Cu3Ti-type Cu$_3$Sn, +2.4% (001) biaxial strain, out-of-plane dimension fixed by DFT-LDA => density of states within about 0.2 eV of the Fermi energy 0.257 states/eV per atom, energy difference ΔE with respect to the unstrained lattice 15.14 meV per atom, mean in-plane stress (negative in compression) 7.034 GPa
antiperovskite Fe$_3$RhN, biaxially strained by +0.5% in the (001) plane by r²SCAN => density of states within about 0.2 eV of the Fermi energy 0.653 states/eV per atom, spin polarisation of the electronic states near the Fermi level -77.77 %, largest on-site spin moment 2.931 μ_B
AuGaAl in F-43m, cubic by GGA-PBE => density of states within about 0.2 eV of the Fermi energy 0.293 states/eV per atom, ⟨v$_F$⟩ 11.41 10⁵ m/s
TaAs (tantalum monoarsenide) in P-62m, hexagonal by GGA-PBEsol => density of states within about 0.2 eV of the Fermi energy 0.369 states/eV per atom, G$_{VRH}$ 41.87 GPa, E$_{Hill}$ 114.5 GPa, second-order elastic constant C$_{11}$ 176.0 GPa, second-order elastic constant C$_{12}$ 136.0 GPa, second-order elastic constant C$_{13}$ 107.5 GPa
TiTaCo6 in P4/mmm, +3% uniaxial strain along [100], other dimensions held by GGA-PBE => density of states within about 0.2 eV of the Fermi energy 1.156 states/eV per atom
Zr$_2$Ge$_2$SeO in P4mm, tetragonal, at the lattice parameters of Zr$_2$Ge$_2$SO by GGA-PBEsol (remark: doubtful) => density of states within about 0.2 eV of the Fermi energy 0.099 states/eV per atom
MoAg in Cmmm, orthorhombic by GGA-PBE => density of states within about 0.2 eV of the Fermi energy 0.732 states/eV per atom
ordered Ta$_{0.5}$Nb$_{0.5}$N in Pmm2, orthorhombic by GGA-PBE => density of states within about 0.2 eV of the Fermi energy 0.063 states/eV per atom
ordered CoNiGe$_{0.5}$Si$_{1.5}$ in Pm, monoclinic, biaxially strained by -3% in the (100) plane by GGA-PBE => density of states within about 0.2 eV of the Fermi energy 0.361 states/eV per atom
ordered CdZr$_{0.5}$Ti$_{0.5}$O$_3$ in P4/mmm, tetragonal by rSCAN (remark: doubtful) => density of states within about 0.2 eV of the Fermi energy 0.013 states/eV per atom
CaNTe$_3$ in R-3, rhombohedral by vdW-DF-cx => density of states within about 0.2 eV of the Fermi energy 0.253 states/eV per atom
YAgGe in P-62m, hexagonal by r²SCAN => density of states within about 0.2 eV of the Fermi energy 0.103 states/eV per atom, G$_{VRH}$ 56.57 GPa, E$_{Hill}$ 140.5 GPa, second-order elastic constant C$_{11}$ 157.0 GPa, second-order elastic constant C$_{12}$ 49.37 GPa, second-order elastic constant C$_{13}$ 61.00 GPa
omega-zirconium by rSCAN => density of states within about 0.2 eV of the Fermi energy 0.865 states/eV per atom
ordered W$_{0.5}$Mo$_{0.5}$N in P3m1, trigonal, biaxially strained by -1% in the (0001) plane by GGA-PBE => density of states within about 0.2 eV of the Fermi energy 0.352 states/eV per atom, energy difference ΔE with respect to the unstrained lattice 4.905 meV per atom, mean in-plane stress (negative in compression) -7.620 GPa
LiCdO2 in R-3m by LAK => density of states within about 0.2 eV of the Fermi energy 1.102 states/eV per atom, ⟨v$_F$⟩ 1.954 10⁵ m/s
Sn2CGe in P63mc, +2% biaxial strain in the (0001) plane, other dimensions held by DFT-LDA => density of states within about 0.2 eV of the Fermi energy 0.127 states/eV per atom, energy difference ΔE with respect to the unstrained lattice 9.017 meV per atom, mean in-plane stress (negative in compression) 3.360 GPa
MgCu2-type SrAl2 in Fd-3m by r²SCAN => density of states within about 0.2 eV of the Fermi energy 0.471 states/eV per atom
rock-salt ZrN in Fm-3m by LDA+SOC => density of states within about 0.2 eV of the Fermi energy 0.340 states/eV per atom, ⟨v$_F$⟩ 9.993 10⁵ m/s
SrAl$_2$SnO$_6$ in P4/mmm, tetragonal by GGA-PBE (remark: doubtful) => density of states within about 0.2 eV of the Fermi energy 0.266 states/eV per atom
Co4InBi in P-6m2 by GGA-PBE => density of states within about 0.2 eV of the Fermi energy 1.690 states/eV per atom, spin polarisation of the electronic states near the Fermi level -66.32 %, largest on-site spin moment 1.436 μ_B
NbO$_2$ (niobium(IV) oxide) in P4$_2$/mnm, tetragonal, at the lattice parameters of RuO$_2$ by GGA-PBE => density of states within about 0.2 eV of the Fermi energy 0.696 states/eV per atom
BeCdNF in P3m1, trigonal, pressure: 5 GPa by r²SCAN => density of states within about 0.2 eV of the Fermi energy 0.163 states/eV per atom
Ti4VCN4 in R3m, +1% uniaxial strain along [0001] by GGA-PBE => density of states within about 0.2 eV of the Fermi energy 0.475 states/eV per atom, energy difference ΔE with respect to the unstrained lattice 1.194 meV per atom, σ$_{uniaxial}$ (tensile > 0) 4.215 GPa
rock-salt VN in Fm-3m by r2SCAN+SOC => density of states within about 0.2 eV of the Fermi energy 0.829 states/eV per atom
RuCoPdSi$_6$ in I4mm, tetragonal by GGA-PBE => density of states within about 0.2 eV of the Fermi energy 0.412 states/eV per atom
CuAgNiGa in F-43m, cubic by GGA-PBE => density of states within about 0.2 eV of the Fermi energy 0.442 states/eV per atom, ⟨v$_F$⟩ 7.759 10⁵ m/s
ZrTi2N3 in Immm, +0.5% biaxial strain in the (001) plane by GGA-PBEsol => density of states within about 0.2 eV of the Fermi energy 0.413 states/eV per atom, energy difference ΔE with respect to the unstrained lattice 0.810 meV per atom, mean in-plane stress (negative in compression) 2.795 GPa
ordered Sn$_{2.5}$Ge$_{0.5}$C$_2$ in R3m, rhombohedral by DFT-LDA => density of states within about 0.2 eV of the Fermi energy 0.140 states/eV per atom
W$_2$MoSi$_6$ in C2/m, monoclinic, +1.5% [100] uniaxial strain by GGA-PBEsol => density of states within about 0.2 eV of the Fermi energy 0.096 states/eV per atom, energy difference ΔE with respect to the unstrained lattice 4.511 meV per atom, σ$_{uniaxial}$ (tensile > 0) 7.204 GPa
Ni$_2$InSb in Immm, orthorhombic by PW91 => density of states within about 0.2 eV of the Fermi energy 0.558 states/eV per atom, ⟨v$_F$⟩ 4.851 10⁵ m/s
GaAlNAs in R3m, rhombohedral, +1% axial strain along [0001] at fixed cross-section by PBE+D3(BJ) => density of states within about 0.2 eV of the Fermi energy 0.160 states/eV per atom, ⟨v$_F$⟩ 4.906 10⁵ m/s
MoRu$_2$Al in Fm-3m, cubic, at the lattice parameters of NbRu$_2$Al by GGA-PBEsol => density of states within about 0.2 eV of the Fermi energy 1.018 states/eV per atom, ⟨v$_F$⟩ 2.292 10⁵ m/s